With LDA, we obtain for TiGeO4 [P63mc] a calculated minimum direct energy gap of 4.302 eV. Calculations on InSbTe3 [Cm] (at 0.5 GPa) with PW91 (remark: doubtful: the gap is so narrow that the bands may be crossed or inverted) yield a calculated minimum direct energy gap of 0.649 eV. With PBEsol, we obtain for Cu4 Hg1 S3 Se2 [Cm, monoclinic] an average nearest-neighbor distance at the 4-coordinate Cu site of 2.275 Å. With SevenNet-l3i5 (machine-learned potential), we obtain for Cr1 N8 Ti7 [P3̄m1, trigonal] an E_f of -1.41 eV/atom. Calculations on Ge1 O6 Ti2 [C2, monoclinic] with MACE-MPA-0 (machine-learned potential) yield a cell volume per atom of 18.2 Å³ per atom. Calculations on HgBr2 [P42/nmc] (-3% biaxial strain in the (001) plane, other dimensions held) with r2SCAN+D3(BJ) yield a ⟨dNN⟩ of 2.634 Å, a d_min(Hg–first shell) of 2.634 Å and a longest center-to-vertex distance in the Hg coordination polyhedron of 2.634 Å. Calculations on SiO2 [P6222] (+1.6% biaxial strain in the (10-10) plane) with PBE (remark: doubtful) yield a mh* (harmonic average over directions) of 2.946 m₀ and a strain energy of 4.427 meV/atom. With PBE, we obtain for Bi1 Li1 O6 Ti2 [Pmm2, orthorhombic] (+1.2% uniaxial strain along [100]) (remark: doubtful) a mh* (harmonic average over directions) of 1.723 m₀.